Computed values

Task: estimate the r2SCAN meta-GGA result for the (01-11) Ba6Ca4O25V6 surface (P-3).
Answer: surface formation energy 0.73 J/m²

Q: What does r2SCAN meta-GGA give for Au12C25V36 (Cm)?
A: The formation energy is -0.51 eV per atom.